Computed values

Crystal  Theory  Singlet–triplet gap (E<sub>S</sub> − E<sub>T</sub>) [eV]
NV⁻ in 3C-SiC with side Sn and back Sn+Sn at (+2, +2, −1)% strain  r2SCAN energies of spin-polarised determinants  0.10
NV⁻ in diamond with back Ge at (−0.5, −0.5, 0)% strain  r2SCAN energies of spin-polarised determinants  0.21